Computed values

formula & symmetry & method & unscreened Drude plasma frequency ħω_p [eV] & position of the lowest plasmon resonance [eV] & localized surface plasmon resonance quality factor −ε_1/ε_2 at 633 nm & solar absorptance α_s (opaque) [%] & visible transmittance T_vis at a film thickness of 10 nm [%] & mean imaginary part of the interband dielectric function from 800 to 2500 nm \\
\hline
Zn16Al13 & I-43m & r2SCAN meta-GGA & 5.74 & 14.15 & 1.8 & 12 & 8 & 133 \\